When Mg3Zn3Se4Te2 (P3m1) is calculated with DFT (PBEsol), the mean atomic volume is 26 Å3/atom.
When YAu4Ag2 (I4/mmm) is calculated with DFT (PBEsol), the mean atomic volume is 19 Å3/atom.
We ran r2SCAN+rVV10 on PtTaNbTe6 (Cm) and found that its mean atomic volume is 27 Å3/atom.
We ran DFT (PBEsol) on AlGaV2O8 (P-1) and found that its mean atomic volume is 9 Å3/atom.
We ran r2SCAN meta-GGA on Nb2CoAl4 (Cm) and found that its mean atomic volume is 15 Å3/atom.
We ran rSCAN on Ca2AuO2Cl (R-3m) (under biaxial strain of +1% in the (0001) plane) and found that its mean atomic volume is 19 Å3/atom.
When AlGaNAs (Pmm2) (Pmm2 ordering, 44% unlike pairs) is calculated with MS0, the mean atomic volume is 16 Å3/atom.
When Hf2Nb2B3 (C2/m) is calculated with PET-OMAD-S (machine-learned potential), the mean atomic volume is 15 Å3/atom.